Compound & Symmetry & Case & Method & Remark & Result \\
\hline
TiCuAl & P-6m2 & neutral Ti vacancy, 36-atom cell, from the pure elements & DFT-HSE06 & doubtful: it includes the strain energy of another functional's geometry & ΔE$_{f}$ 2.80 eV \\
Sc2InGaO6 & R3 & neutral In vacancy, 40-atom cell & mBJ & - & total magnetic moment per cell 3 μB; max. atomic spin moment m$_{s}$ 0.713 μB \\
La$_{3}$Cr$_{2}$N$_{6}$ & I4/mmm & (101)-oriented surface, 7.5 Å film & DFT-r2SCAN & - & density of states within about 0.2 eV of the Fermi energy 0.382 states/eV per atom; spin polarization P close to the Fermi level 95.48 % \\
SrMgGe & Pnma & - & DFT (LDA) & doubtful: it includes the strain energy of another functional's geometry & formation energy from the elements -0.58 eV atom⁻¹ \\